Simulation summary

Q: What does PW6B95-D3(BJ)//ωB97X-D3(BJ) give for the gas-phase silylation Rh(hfac)(CO)2 + SiHCl3 → Rh(SiCl3)(CO)2 + Hhfac (Hhfac: hexafluoroacetylacetone (enol), hfac: hexafluoroacetylacetonate) (remark: not checked against measurements)?
A: The singlet TS enthalpy at 298 K with respect to the isolated reactants (step 1 of 2) is 61.7 kJ mol⁻¹.

Q: What does transition-state theory with Eckart tunneling on r²SCAN-D4//ωB97X-D3(BJ) give for the gas-phase protolysis WO2Cl2 + CH3CH2OH → WO2(CH3CH2O)Cl + HCl (remark: the same calculation in ωB97M-V missed its lab check on rates)?
A: The log10 k_HPL at 100 °C (k in cm³/molecule/s) is -15.6, the log10 k_HPL at 200 °C (k in cm³/molecule/s) is -15.5, the log10 k_HPL at 300 °C (k in cm³/molecule/s) is -15.4 and the log10 k_HPL at 400 °C (k in cm³/molecule/s) is -15.3.

Task: estimate the r²SCAN+rVV10 result for RuCp2 adsorbed on bare tetragonal SrTiO3(001), SrO-ended (coverage 0.83 per nm², intact) (remark: the real surface's reconstruction is left out).
Answer: Bader net charge on the adsorbed molecule or its fragments -0.10 e and vacuum energy level shift on adsorption 0.08 eV

Task: estimate the rev-vdW-DF2 result for Mo(CH2CHCHCH2) adsorbed on the Mo(110) surface precovered with 8.0 × 10^14 O atoms/cm² (1.12 nm² cell) (remark: this method missed its lab check on clean surfaces).
Answer: formation energy w.r.t. Mo(s) + CH4(g) + H2(g) 4.48 eV

Q: What does r²SCAN+rVV10 give for polar orthorhombic (Pca21) HfO2 with Mg on 3.12% of the cation sites and W on 3.12% of the cation sites (stress-free, one quasi-random Hf30MgWO64 cell)?
A: The crystal density is 10.364 g/cm3 and the effective frequency of the polar lattice vibrations is 307 cm^-1.

Task: estimate the r2SCAN result for a defect pair of a Mg atom occupying a Hf lattice site and a Si atom occupying a Hf lattice site (MgHf–SiHf) in hafnium zirconium oxide (HfZrO4) (Pc) (polar orthorhombic phase, Hf and Zr in alternate (001) planes, charge -2, atom: O with 1 Si at 1.69 Å, 2 Zr at 2.15 to 2.33 Å and 1 Mg at 2.19 Å, 1.7 Å from the defect).
Answer: net Bader charge on O in the ground state -1.54 e and Bader charge difference Δq of O (defective minus pristine crystal) -0.22 e

Q: What does PBE0-D3(BJ)/SMD//B3LYP-D4 give for aqueous Si–N bond breaking in Si(NH2)2(OH)–NH2 (model cluster for silicon nitride) by the HO2⁻ ion without breaking its O–O bond (3 further explicit waters, etchant at 1 mol/L, associative path) (remark: this method missed its lab check)?
A: The ΔG(separated reactants → adduct IM3) at 25 °C is -0.8 kJ mol⁻¹, the ΔG_TS4 relative to the sum of the isolated reactants (Si-N scission, T = 25 °C) is 5.5 kJ mol⁻¹ and the ΔG(separated reactants → product complex) at 25 °C is -31.9 kJ mol⁻¹.

Task: estimate the DD-r²SCAN result for a defect pair of a vanadium atom occupying a Si lattice site and a Si vacancy defect in 4H-SiC (on the hexagonal site of Si and the quasi-cubic site of Si, net spin 1 μB at charge 0 and 2 μB at charge -1) (remark: the same atoms are lower as another defect; the spin is unsure; may be a broken-symmetry spin state; such values missed their lab check).
Answer: relaxation energy in charge state 0, from the equilibrium geometry of charge state -1 0.27 eV, Huang–Rhys factor on the q = 0 potential energy surface, starting from the q = -1 structure 4.0, effective phonon energy ħΩ in charge state 0, along the 0/-1 configuration coordinate 56 meV, relaxation energy in charge state -1, from the equilibrium geometry of charge state 0 0.26 eV, Huang–Rhys factor on the q = -1 potential energy surface, starting from the q = 0 structure 3.9 and effective phonon energy ħΩ in charge state -1, along the 0/-1 configuration coordinate 55 meV

Task: estimate the rev-vdW-DF2 result for the reaction RhCp(CO)2* + O* → Rh(cyclo[CCHCHCHCH])(CO)2* + OH* on Rh(100) (remark: this method puts whole depositions too far uphill; an adsorbate's ring lies on the surface, and has nearly left its metal).
Answer: energy change of the surface reaction, each species adsorbed on its own -0.61 eV

Q: What does HSE06-D3(BJ)//r²SCAN+rVV10 with a ωB97M-V cluster correction give for the etch step (*Ge)2(*GeF)GeF + HCl(g) → (*Ge)2GeClF + *GeHF (HCl breaking the Ge-Ge dimer bond) on (100) germanium with a 2×1 dimer reconstruction and every dimer atom singly F-terminated (1.28 nm² cell) (remark: not checked against measurements)?
A: The initial-state adsorption energy Ead (negative for binding) is -0.30 eV and the relative energy of the product (separated reactants = 0) is -1.07 eV.

Task: estimate the r²SCAN molecular dynamics result for the recoil ejection of Al from the surface of AlN(10-10):F,H (F on each top Al, H on each top N) (kick along the outward normal to the Al atom, which has 4 Al-N bonds to the surface and lies 2.45 Å below the highest atom, 0.93 nm² cell at 0 K, one trajectory after a recoil of 23.61 eV).
Answer: instantaneous Ek of Al in the surface-normal direction at 4.21 fs 21.50 eV, instantaneous Ek of Al in the surface-normal direction at 8.71 fs 18.45 eV, instantaneous Ek of Al in the surface-normal direction at 12.7 fs 16.41 eV, instantaneous Ek of Al in the surface-normal direction at 17.81 fs 13.72 eV, instantaneous Ek of Al in the surface-normal direction at 23.41 fs 10.98 eV and instantaneous Ek of Al in the surface-normal direction at 28.55 fs 9.00 eV

Q: What does r2SCAN give for interstitial Ge in Si-rich a-SiN:H (13 at.% H) (charge +1, mean over cells' lowest sites) (remark: this method missed its lab check; the glass is a bond-switching model; an electronic state is unsure)?
A: The dNN of Ge is 1.72 Å.